Calculated properties

ωB97X-V run on product complex of the gas-phase ligand exchange MnCp2 + AlCl3 → MnCpCl + AlCpCl2, sextet finished: r(Mn–Cl) for the extra bond linking the two reactants = 2.57 Å, Mn-Cl MBO (additional reactant–reactant bond) = 0.37, Hirshfeld charge of the first reactant fragment = 0.16 e, net spin population on the first reactant fragment = 4.79